Crystal	Space group	Case	Functional	Remark	Result
tetragonal LaMgSi2	I41/amd	-	r2SCAN+rVV10	-	shear modulus 59 GPa; Young's modulus 141 GPa
tetragonal Sc2MgGa2	P4/mbm	-	r2SCAN	-	ratio of the second-greatest to the greatest of the three principal plasma energies 0.73; share of sunlight that a flat surface absorbs 42 %; transmittance of daylight through a film 10 nm thick 34.7 %; plasmonic quality −ε1/ε2 at 555 nm 0.42; reflectance at 555 nm 55 %; contrast of the reflectance between polarisations at 555 nm 27 points
AgAlO2	Pna21	-	HSE06	-	static permittivity 8.8
rhombohedral Mn3Ge2	R-3m	-	r2SCAN+DMFT at 600 K with a fixed double counting	-	daylight transmittance of a metal's 10 nm film by DMFT 23 %; paramagnet's gap in DMFT's optics 0.0 eV; weight of the conductivity under 0.5 eV by DMFT, as a share of the bands' 66 %; absorption coefficient at 5000 nm by DMFT 20.2 per μm; reflectance at 5000 nm by DMFT 78 %; solar absorptance of a flat surface by DMFT 44.6 %
tetragonal K2UO4	I4/mmm	-	phonons at Γ and the response to a field (r2SCAN)	-	static permittivity, as AMSET was given it 11.9; polar phonon's effective energy 55 meV
B2 PtAl	Pm-3m	start: PBEsol	G0W0@PBEsol	-	lifetime of electrons at 2 eV by G0W0 from PBEsol 11.4 fs; inelastic mean free path of electrons at 2 eV by G0W0 from PBEsol 9.8 nm; lifetime of holes at 2 eV by G0W0 from PBEsol 5.8 fs; inelastic mean free path of holes at 2 eV by G0W0 from PBEsol 5.1 nm; inelastic mean free path of electrons at 5 eV by G0W0 from PBEsol 3.7 nm
orthorhombic CuGeAsS	Pca21	-	r2SCAN+rVV10 with independent particles and HSE06's gap, where absorption reaches 1 per μm	by direct transitions alone, 0.31 eV above the indirect gap	photon energy at which absorption reaches 1 per μm 1.31 eV
orthorhombic Tl2BeCl4	Pnma	carriers: electrons	HSE06 with spin-orbit coupling where it matters, over all directions	-	mean electron mass 2.15 electron masses